CuMn₂S₄Sc (space group P4/mmm) by PBE => net magnetic moment 0.32 μB/atom
RuAsI (space group P-6m2), on the lattice of MoAsI by rev-vdW-DF2 => net magnetic moment 0.17 μB/atom